crystal  symmetry  case  expt.  theory  remark  result
Si  #12  +2% uniaxial deformation along [100]  unstrained Si (Fd-3m): density = 2.3 g/cm³ (bulk)  r2SCAN meta-GGA  -  unit cell dimension a 14.11 Å; lattice constant b 3.836 Å; unit cell dimension c 6.301 Å; mass density 2.205 g/cm³; average nearest-neighbour interatomic distance 2.341 Å; shortest Si–neighbor distance in the first coordination shell 2.312 Å
LiH₄WNS₄  #82  -  -  rev-vdW-DF2  -  average volume per atom 16.9 Å3/atom
Y₅InN₆  #10  biaxially strained by +0.8% in the (010) plane  -  DFT (PBEsol)  without LO-TO splitting  highest Γ-point phonon frequency 558 cm-1
MgSc₃O  #221  -  -  SevenNet-l3i5 (machine-learned potential)  -  B_0 101 GPa